| compound | system | functional | result |
|---|---|---|---|
| gaseous TiCl4(NCMe)⁺ | doublet, cation of: (acetonitrile)tetrachlorotitanium | ωB97X-D3(BJ) | shortest Ti-Cl distance (center to ligand) 2.120 Å; longest Ti-Cl distance (center to ligand) 2.322 Å; Ti-N distance 2.102 Å; smallest Cl-Ti-Cl angle 66 degrees; largest Cl-Ti-Cl angle 125 degrees; smallest Cl-Ti-N angle 84 degrees |
| gaseous TiCl4(OMe2)⁺ | doublet, cation of: tetrachloro(dimethyl ether)titanium | ωB97X-D3(BJ) | shortest Ti-Cl distance (center to ligand) 2.125 Å; longest Ti-Cl distance (center to ligand) 2.325 Å; Ti-O distance 2.018 Å; smallest Cl-Ti-Cl angle 66 degrees; largest Cl-Ti-Cl angle 124 degrees; smallest Cl-Ti-O angle 86 degrees |
| gaseous TiCl3(SMe) | - | PBE0-D3(BJ) | shortest Ti-Cl distance (centre to ligand) 2.167 Å; longest Ti-Cl distance (centre to ligand) 2.185 Å; Ti-S distance (centre to ligand) 2.231 Å; intrinsic atomic orbital charge on the central Ti 1.13 e; Bader charge on the central Ti 1.99 e |
| gaseous TiCl3(NC4H8) | NC4H8: pyrrolidino | PBE0-D3(BJ) | shortest Ti-Cl distance (centre to ligand) 2.192 Å; longest Ti-Cl distance (centre to ligand) 2.208 Å; Ti-N distance (centre to ligand) 1.820 Å; intrinsic atomic orbital charge on the central Ti 1.23 e; Bader charge on the central Ti 2.06 e |
| gaseous TiCl4(NH3) | name: amminetetrachlorotitanium | ωB97X-D3(BJ) | shortest Ti-Cl distance (center to ligand) 2.189 Å; longest Ti-Cl distance (center to ligand) 2.204 Å; Ti-N distance 2.273 Å; smallest Cl-Ti-Cl angle 98 degrees; largest Cl-Ti-Cl angle 118 degrees; smallest Cl-Ti-N angle 82 degrees |
| gaseous TiCl3(OSiH3)⁻ | doublet, anion of: trichloro(siloxo)titanium | ωB97X-D3(BJ) | shortest Ti-Cl distance (center to ligand) 2.302 Å; longest Ti-Cl distance (center to ligand) 2.313 Å; Ti-O distance 1.847 Å; smallest Cl-Ti-Cl angle 108 degrees; largest Cl-Ti-Cl angle 110 degrees; smallest Cl-Ti-O angle 99 degrees |
| gaseous TiCl3(O2CH)⁺ | doublet, rearranged, cation of: trichloro(formato)titanium | ωB97X-D3(BJ) | shortest Ti-Cl distance 2.109 Å; shortest Ti-O distance 1.925 Å |